Computed values

compound & symmetry & method & energy spacing of the two uppermost valence bands [eV] \\
\hline
Ra(OH)$_2$·H$_2$O & P2$_1$/m, No. 11 & DFT-r2SCAN & 0.00 \\
Sr$_6$TeSe$_5$ & C2/m, No. 12 & r²SCAN+rVV10 & 0.00 \\
cobalt niobium telluride (CoNbTe$_2$) & P3m1, No. 156 & r²SCAN+rVV10 & 0.04 \\
TbErNCl$_3$ & C2/m, No. 12 & r²SCAN+rVV10 & 0.54 \\
Tl2Pb2USe6 & C2/m & r²SCAN+rVV10 & 0.01 \\
AcBeGeH & P3m1, No. 156 & DFT-r2SCAN & 0.00 \\
Rb$_3$Na(CO$_3$)$_2$ & P$\bar{3}$m1, No. 164 & DFT-r2SCAN & 0.06 \\
Nd2W2O7(TeO3)2 & P-1 & DFT-r2SCAN & 0.08 \\
Ca3PdSb2 & Pnma & r²SCAN+rVV10 & 0.00 \\
C16H12Br2N4O & Fdd2 & r²SCAN+rVV10 & 0.00 \\
PrNd2Pm3N6 & C2/m & DFT-r2SCAN & 0.00 \\
barium selenide (BaSe$_3$) & Cmcm, No. 63 & r²SCAN+rVV10 & 1.06 \\
Y$_2$Zr$_2$O$_5$Se$_2$ & I4/mmm, No. 139 & DFT-r2SCAN & 0.00 \\
trigonal K$_3$NaCr$_2$O$_8$ & - & DFT-r2SCAN & 0.00 \\
sodium lithium yttrium chloride (NaLiY$_2$Cl$_8$) & Cmmm, No. 65 & r²SCAN+rVV10 & 0.17 \\
Na$_4$Sn$_2$Si$_3$O$_{12}$ & R$\bar{3}$c, No. 167 & DFT-r2SCAN & 0.07 \\
MgCdTeSe & I2$_1$2$_1$2$_1$, No. 24 & r²SCAN+rVV10 & 0.00 \\
CaYAuS3 & Cmcm & DFT-r2SCAN & 0.01 \\
CsKPoO3 & P-3m1 & DFT-r2SCAN & 0.00 \\
Ac$_4$N$_2$Se$_2$S & C2/m, No. 12 & r²SCAN+rVV10 & 0.55 \\
C$_{38}$H$_{30}$Ge$_2$O$_2$Pt & P$\bar{1}$, No. 2 & r²SCAN+rVV10 & 0.82 \\
SrZnOTe & P2$_1$2$_1$2$_1$, No. 19 & DFT-r2SCAN & 0.07 \\
YAg$_3$P$_2$S$_8$ & C2/c, No. 15 & DFT-r2SCAN & 0.00 \\
CdGa$_4$Sb$_4$S & R3m, No. 160 & r²SCAN+rVV10 & 0.00 \\